First-principles data

formula & space group & system & theory & remark & result \\
\hline
Ti$_{2}$Pt$_{2}$PbSi & P$\bar{4}$m2 & - & PBEsol on HSE06 bands+SOC & - & hole mobility μ$_{h}$ at 300 K (averaged over directions) 81.67 cm²/(V s); basal-plane hole mobility at 300 K 85.62 cm²/(V s); mobility of holes in the c direction at 300 K 73.77 cm²/(V s) \\
Ga3AlN4 & I-42m & -4.5% uniaxial strain along [001] & PBEsol on HSE06 bands+SOC & doubtful & hole mobility μ$_{h}$ at 300 K (averaged over directions) 101.7 cm²/(V s); longitudinal hole mobility μ$_{h}$ (along the stress, T = 300 K) 150.8 cm²/(V s); mean transverse hole mobility μ$_{h}$ (⊥ loading axis, T = 300 K) 77.16 cm²/(V s) \\